- MnNi2 (Fd-3m): HSE06 (remark: not the ground state; without LO-TO splitting) maximum zone-center phonon frequency (no LO-TO splitting) 399 1/cm
- LaAuCuGa (R3m): vdW-DF2 (remark: doubtful: it includes the strain energy of another functional's geometry) ΔE_f -0.38 eV atom⁻¹
- TaWMo2As4 (Pmm2): GGA-PBEsol mean atomic volume 16.1 Å³ per atom
- MgRhPdZn (F-43m): WC ΔE_f -0.57 eV atom⁻¹
- Cs5K3S2Se2 (Cm), +2.4% uniaxial strain along [100], other dimensions held: GGA-PBEsol static dielectric constant κ 7.4
- Ti3TaAl4 (C2/m): GGA-PBEsol bulk elastic modulus 132 GPa
- Li2AgSn (Fm-3m): rev-vdW-DF2 mean density of states in a window of roughly ±0.2 eV centred on E_F 0.298 states/eV per atom, average v_F 10.54 10⁵ m/s
- BaBi (P-62m): r²SCAN ΔE_f -1.09 eV atom⁻¹
- In2Ga2PAs3 (P3m1), +1.2% uniaxial strain along [0001]: r2SCAN+rVV10+SOC ΔE vs. the undeformed cell 1.483 meV atom⁻¹, uniaxial stress (+ tensile, − compressive) 1.594 GPa
- TiAg (Pmma), (010)-plane biaxial strain: -1.2%: HSE06 frequency of the lowest Γ-point optical mode (negative values denote imaginary frequencies) 91.35 1/cm
- zinc aluminum selenide (P-42m): r²SCAN ΔE_f -0.98 eV atom⁻¹
- Hf2TaSn (Ama2): r²SCAN calculated band gap 0.00 eV